[r2SCAN] V_O + H near the Al2O3/GaN(0001) interface, 1.1 Å into amorphous Al2O3 from interface 2 (N face, (000-1), of GaN) (remark: one site in one model; the defect moves or rebonds away from this site; a lower structure may be missing; the passivant doesn't stay bonded at the defect; includes a wider rearrangement of the stack; its depth differs with its charge; not checked against measurements): hydrogen binding energy (positive when bound, relative to the free atom) for a charge-conserving reaction at q = +2 = -0.31 eV, E_b vs. free H atom (E_F = E_c of GaN, > 0 if bound) = 2.11 eV